a-InGaZnO4 (cooling rate 270 K/ps), Zn atom (bonded to 4 O; 2.54 Å from the defect) at interstitial H (charge +1; as a hydroxyl; nearest metals Ga at 2.4 Å, Zn at 2.5 Å, Ga at 3.2 Å, Ga at 3.3 Å and In at 3.4 Å) | r2SCAN (remark: such values missed their lab check; a learned potential made the glass) | QCC C_Q for Zn-67: -23.0 MHz | quadrupole asymmetry parameter η: 0.46
α-quartz SiO2 (P3221), Hf on Si's site next to interstitial F, net spin 1 μB at charge 0 and 0 μB at charge -1, in a metastable form at charge 0 | DD-r2SCAN + one-dimensional multiphonon theory with HSE06 coupling (remark: from an extrapolated curve; such values missed their lab check badly, and real capture can be far faster) | σ_p(T = 300 K) for direct multiphonon capture of a hole at a defect of charge -1: 3e-16 cm²